According to SOGGA, Ni2Ge3O8 in C2/m (remark: doubtful) has an electron effective mass of 3.54 m_e. According to DFT (PBEsol), Cu2AlBS4 in I-4 (+1.6% (001) biaxial strain) has a calculated bandgap of 1.7 eV. According to Stillinger-Weber (force field), Hg3Zn2S5 in R3m has a V/N of 23 Å^3/atom. At the r2SCAN+rVV10 level, Sr2Cu2ZnO2Se2 in I4/mmm shows a V/N of 17 Å^3/atom. At the hybrid DFT (HSE06) level, rhombohedral Al4C3 in R-3m (-4.5% [1-100] uniaxial strain) shows a calculated E_g (direct) of 2.747 eV. At the PET-OMAD-S+D3(BJ) (machine-learned potential) level, MgSnZn2O4 in Pmm2 (remark: without LO-TO splitting) shows a maximum zone-center phonon frequency (no LO-TO splitting) of 540 cm-1. At the DFT (r2SCAN) level, Ca2MgN2 in C2/m (+1% (001) biaxial strain) shows a calculated bandgap of 0.6 eV. According to hybrid DFT (HSE06), Pb4CdTe5 in R-3m has a calculated bandgap of 0.8 eV. At the DFT (r2SCAN) level, TaNbGe in Fmmm shows a lattice parameter a of 5.280 Å, a unit-cell parameter b of 8.749 Å, a lattice parameter c of 8.773 Å, a D_calc of 11.36 g/cm^3, a mean nearest-neighbor separation of 2.663 Å and a d_min(Ta–first shell) of 2.673 Å. At the r2SCAN+D3(BJ) level, In3Ga3SSe5 in Cm (+1% biaxial strain in the (001) plane) shows a V/N of 27 Å^3/atom. At the hybrid DFT (HSE06) level, Ag2ZnGeS3Te in Cm shows a calculated E_g (direct) of 1.115 eV. At the HSE06+D3(BJ) level, 1T-TaSe2 in P-3m1 (-1% uniaxial strain along [1-100]) shows a lowest optical-branch frequency at the BZ center (negative for an imaginary mode) of 165.0 cm-1.